First-principles data

Within HSEsol, Y3ZnAl2 in P4/mmm is found to have a density of states within about 0.4 eV of the Fermi energy of 0.409 states/eV per atom.
Within HSE06, a Te_Se center (site 1 of 3) in La8As3Se5 in R-3m (1 of 10 replaced) is found to have a density of states within about 0.4 eV of the Fermi energy of 0.381 states/eV per atom.
Within r²SCAN+SOC, a Pd_Zn^{0} center (site 3 of 3) in La2PdZn4Ga3 in P-4m2 (30-site supercell) is found to have a density of states within about 0.4 eV of the Fermi energy of 0.422 states/eV per atom.
Within HSE06, a neutral Ni-on-In antisite in Ti2Pd2Ni2InAl in P-4m2 (32-atom cell) (remark: doubtful: the average over energy may be far from the value at the Fermi level itself, and can even change the other way) is found to have a density of states within about 0.4 eV of the Fermi energy of 0.501 states/eV per atom.